With r2SCAN meta-GGA, we obtain for TiV₅W₂ [#139] a magnetisation of 0.25 T and a spin polarisation at Fermi level of 3 %.
Calculations on Ba4Fe3MoO12 [P4/mmm] with r2SCAN+U yield a magnetisation of 0.18 T.
Calculations on BaNp2S4 [Cmcm] with r2SCAN+rVV10 yield a magnetisation of 0.49 T and a spin polarisation at Fermi level of 100 %.
With r2SCAN meta-GGA, we obtain for BaCrSe₂F [#11] a magnetisation of 0.30 T.
Calculations on YFe₆Al₆ [#71] with r2SCAN meta-GGA yield a magnetisation of 0.78 T and a spin polarisation at Fermi level of 5 %.
With r2SCAN+U, we obtain for NiAuF₆ [#148] a magnetisation of 0.12 T.
Calculations on Gd(C₂O₄)Cl·3H₂O [#14] with r2SCAN+rVV10 yield a magnetisation of 0.46 T.
Calculations on Hf₄CrZn₃ [#123] with r2SCAN meta-GGA yield a magnetisation of 0.11 T and a spin polarisation at Fermi level of -29 %.
With r2SCAN meta-GGA, we obtain for Sc₅Ge₄ [#12] a magnetisation of 0.066 T and a spin polarisation at Fermi level of 14 %.
Calculations on Mn₂TiTe₄ [#12] with r2SCAN meta-GGA yield a magnetisation of 0.64 T and a spin polarisation at Fermi level of 98 %.
With r2SCAN meta-GGA, we obtain for Am₃TaO₇ [#63] a magnetisation of 1.35 T.
With r2SCAN meta-GGA, we obtain for VWMn2 [P4/mmm] a magnetisation of 0.37 T and a spin polarisation at Fermi level of 48 %.
With r2SCAN+U, we obtain for Cu₃ZnCo₄O₁₂ [#204] a magnetisation of 0.026 T and a spin polarisation at Fermi level of -31 %.
Calculations on EuMgGe [#62] with r2SCAN meta-GGA yield a magnetisation of 1.12 T and a spin polarisation at Fermi level of 100 %.
Calculations on Sr₈RhAg₂ [#12] with r2SCAN+rVV10 yield a magnetisation of 0.019 T and a spin polarisation at Fermi level of -2 %.
With r2SCAN meta-GGA, we obtain for Ba₅MgAu₂ [#140] a magnetisation of 0.002 T and a spin polarisation at Fermi level of 26 %.
Calculations on Mo₂FeNi₃ [#194] with r2SCAN meta-GGA yield a magnetisation of 0.91 T and a spin polarisation at Fermi level of 24 %.
Calculations on ScMgCo [#107] with r2SCAN meta-GGA yield a magnetisation of 0.089 T and a spin polarisation at Fermi level of 18 %.
With r2SCAN meta-GGA, we obtain for LiPa₄O₁₀ [#87] a magnetisation of 0.060 T and a spin polarisation at Fermi level of 88 %.
Calculations on Sc2HfCo3 [P-3m1] with r2SCAN meta-GGA yield a magnetisation of 0.16 T and a spin polarisation at Fermi level of 52 %.
With r2SCAN+U+rVV10, we obtain for RbSrCrCl6 [P-31c] a magnetisation of 0.13 T.
With r2SCAN+U, we obtain for RbPu(AsO₄)₂ [#12] a magnetisation of 0.16 T.
With r2SCAN meta-GGA, we obtain for CrFeRh₂ [#119] a magnetisation of 0.21 T and a spin polarisation at Fermi level of 18 %.
With r2SCAN meta-GGA, we obtain for Fe2Ni3 [Fdd2] a magnetisation of 1.70 T and a spin polarisation at Fermi level of -54 %. In experiments on Fe0.4Ni0.6 (alloy, Fm-3m), the saturation moment per atom is 1.45 μB.
With r2SCAN+U, we obtain for YFeIrO6 [P-31c] a magnetisation of 0.22 T.
Calculations on WNi2Rh6 [C2/m] with r2SCAN meta-GGA yield a magnetisation of 0.13 T and a spin polarisation at Fermi level of -4 %.
Calculations on Mg₂CrTi₃S₈ [#166] with r2SCAN meta-GGA yield a magnetisation of 0.25 T and a spin polarisation at Fermi level of 100 %.
With r2SCAN meta-GGA, we obtain for Sc5Nb [Cmmm] a magnetisation of 0.041 T and a spin polarisation at Fermi level of 19 %.
With r2SCAN+U, we obtain for Pb2MnV2O8(OH) [P21/m] a magnetisation of 0.24 T.
Calculations on Y3Ag [P4/mmm] with r2SCAN meta-GGA yield a magnetisation of 0.23 T and a spin polarisation at Fermi level of 41 %.
Calculations on KEu₂MoO₆ [#12] with r2SCAN meta-GGA yield a magnetisation of 1.01 T and a spin polarisation at Fermi level of 100 %.
Calculations on Ca5Ga3 [I4/mcm] with r2SCAN meta-GGA yield a magnetisation of 0.009 T and a spin polarisation at Fermi level of 12 %.